Calculated properties

1. spinel Y2CdS4 (space group Fd-3m, #227), P = 0.5 GPa: DFT-LDA atomic volume 23.8 Å³ per atom
2. PtNiAl2 (space group Pmn2_1, #31): GGA-PBE atomic volume 14.1 Å³ per atom
3. t-HfO2: GGA-PBE lattice parameter along the a axis 3.604 Å, c lattice constant 5.264 Å, ρ 10.22 g/cc, average nearest-neighbour interatomic distance 2.069 Å, shortest bond length from Hf to its first coordination sphere 2.069 Å, longest Hf bond length in the first coordination shell 2.069 Å; vs measured: HfO2 (tetragonal, P42/nmc): density 10.1 g/cm³
4. AgMnSi (space group F-43m, #216): GGA-PBE mean density of states in a window of roughly ±0.2 eV centred on EF 0.243 states/eV per atom, avg. Fermi velocity vF 8.691 10⁵ m/s, electron spin polarization in an energy window around EF 65.42 %, elastic stiffness c11 85.91 GPa, elastic stiffness c12 90.65 GPa, elastic stiffness c44 23.65 GPa
5. InAlAsSb (space group Pmm2, #25), lattice parameters set to GaAlAsSb values: GGA-PBE isotropic shear modulus μ (Hill approximation) 26.35 GPa, E_VRH 70.85 GPa
6. ZrNi4As2 (space group P42/mnm), +2% biaxial strain in the (001) plane: GGA-PBEsol mean density of states in a window of roughly ±0.4 eV centred on EF 0.751 states/eV per atom, E(ε) − E(0) 7.625 meV per atom, average in-plane stress (tensile positive) 4.625 GPa
7. W3MoS8 (space group Imm2, #44): SCAN (remark: doubtful: it includes the strain energy of another functional's geometry) E_f -0.88 eV atom⁻¹
8. high tridymite (SiO2), -2.4% equibiaxial strain in (0001): PBE0@PBE calculated E_gap 7.81 eV; vs measured: unstrained SiO2 (amorphous, fused silica): band gap 9.0 eV (298 K)